Simulation summary

Bi substituting for Hf in amorphous Hf₄₁Si₁₁N₄₈, site average by RPBE on r²SCAN geometries (remark: not checked against measurements; a learned potential made the glass; other atoms move most in some hops; sites were chosen for an easy hop of the host's atom) -> vacancy exchange barrier with a neighboring Hf vacancy 0.74 eV